| compound | case | method | remark | result |
|---|---|---|---|---|
| α-cristobalite SiO2(101) with 4.9 single silanols per nm² | gain peak (mostly the O-H stretch of weakly hydrogen-bonded OH bonded to Si; the higher in wavenumber of 2 such) in the infrared difference spectrum (after less before, reacting groups only, field normal to the surface, 20 cm-1 line width) of the step O-MoCl4* + BEt3 → O-MoEtCl3* + BEt2Cl (earlier: MoCl5 binds at O-H and loses Cl as HCl), 1.6 nm² cell | r2SCAN+rVV10 | such values missed their lab check in r2SCAN+rVV10; the product may have lower forms | harmonic wavenumber 3762 cm-1 |
| clean Mo(110) surface | band of the umbrella of CH3 bonded to two Mo and Pt (mixed with the umbrella of CH3 bonded to Pt; 2 modes per cell) at the reacting site after the step Pt(MeCp)Me3 → Pt(MeCp)Me2* + Me*, 1.1 nm² surface cell | DFT (PBEsol) | such values missed their lab check in r2SCAN+rVV10; other bonds also changed, which the equation doesn't show; the product may have lower forms | harmonic wavenumber (intensity-weighted mean) 1130 cm-1 |
| otherwise H-covered Si(110) | band of the bend of SiH bonded to Ge and two Si (mixed with the bend of SiH bonded to three Si; 2 modes per cell) beside the reacting site before the step SiH2Cl2(g) → SiH2Cl* + Cl* (at two bonded surface atoms (bare Si and bare Ge)), 1.3 nm² cell | rev-vdW-DF2 | - | harmonic wavenumber (intensity-weighted mean) 591 cm-1 |
| hydroxylated m-HfO2(-111) with 2.3 terminal and 2.3 bridging OH groups per nm² | band of the Hf-O stretch of OH bonded to Hf (one mode per cell) at the reacting site before the step O-H* + SiCl4 → O-SiCl3* + HCl, 1.3 nm² surface cell | r2SCAN+rVV10 | such values missed their lab check in r2SCAN+rVV10; less sure, as it couples to atoms that were held | harmonic wavenumber 540 cm-1 |
| amorphous InGaZnO4 with 6.9 OH per nm² | band of the Al-O stretch of OH bonded to Al (mixed with the Al-O stretch of O bonded to Al, Ga and Zn; the higher in wavenumber of 2 such; one mode per cell) at the reacting site after the step O-AlMe(OiPr)* + H2O → O-Al(OH)(OiPr)* + CH4 (earlier: AlMe2(OiPr) monomer binds at O-H and loses Me as CH4), 1.2 nm² cell | rev-vdW-DF2 | such values missed their lab check in r2SCAN+rVV10; one small patch, and a learned potential made the glass; the product may have lower forms | harmonic wavenumber 874 cm-1 |